Simulation summary

At the r²SCAN level, PuOsSi (space group Pnma) shows a heat of formation of -0.60 eV atom⁻¹.
At the r²SCAN level, La4TiN5 (space group I4) shows an atomic volume of 16.8 Å³/atom.
At the r²SCAN level, Y₂₀MnSi₁₁ (space group Amm2) (remark: the magnetic order is undecided) shows a net magnetic moment μ of 0.01 μB/atom.
At the r²SCAN level, Zr2V2C3 (space group Pm) shows a density ρ of 6.18 g/cm³, an energy above the convex hull of competing phases of 181 meV atom⁻¹, an E_coh per atom of 6.86 eV atom⁻¹ and a density of states at the Fermi energy of 0.36 per eV per atom.
At the a search for surface states (r2SCAN) level, AgScSe₂ (space group P3̄m1) shows a theoretical energy depth to which empty surface states extend into the bandgap of 0.00 eV, a theoretical in-gap extent of occupied surface states above the bulk VBM of 0.00 eV and a theoretical portion of the bandgap spanned by surface states of 0.00 eV.
According to r²SCAN, Ba₂Mg(BO₃)₂ (space group R3̄m) has a shear elastic modulus of 27 GPa and an elastic modulus of 74 GPa.
At the r²SCAN level, a (100)-oriented Ca₃Pt₂Ga₂ surface (space group Pbcm) shows a ΔE_H* (r2SCAN) of -0.88 eV, a ΔE_S* (r2SCAN) of -2.899 eV and a difference in adsorption energies (H minus S) at the r²SCAN level of 2.02 eV.
According to r2SCAN+rVV10, Er₂AsCl₂ (space group P3̄m1) (orbitals: As Cl Er) (remark: 4f levels left out) has a monolayer ionization potential of 3.63 eV, a ΔE_vac across an isolated layer of 0.00 eV, a theoretical bulk-to-monolayer band-gap widening of 0.00 eV, an energy of exfoliation of 14.36 meV/Å^2 and an As-s character of the states at the Fermi energy in an isolated layer of 0.00 %.
At the r²SCAN level, CaIn₂P₂ (space group P6₃/mmc) shows a shear elastic modulus of 40 GPa and an elastic modulus of 98 GPa.
At the r²SCAN level, HfCuGa (space group P63/mmc) shows an atomic volume of 15.9 Å³/atom.
At the r²SCAN level, CrRh3 (space group Pm-3m) shows a net magnetic moment μ of 0.00 μB/atom.
According to r²SCAN, YTaN₂ (space group Pnma) has a density ρ of 9.86 g/cm³, an energy above the convex hull of competing phases of 26 meV atom⁻¹, an E_coh per atom of 7.05 eV atom⁻¹ and a density of states at the Fermi energy of 0.10 per eV per atom.